{"compound": "ScPtP", "space_group": "P-62m", "method": "r2SCAN", "unscreened Drude plasma energy [eV]": 1.56, "minimum unscreened ħω_p over polarizations [eV]": 1.35, "lowest plasmon energy [eV]": 18.11, "percentage of solar radiation absorbed by an opaque slab [%]": 51, "visible transmittance T_vis at a film thickness of 10 nm [%]": 24, "spectral width of the hyperbolic regime [eV]": 0.00}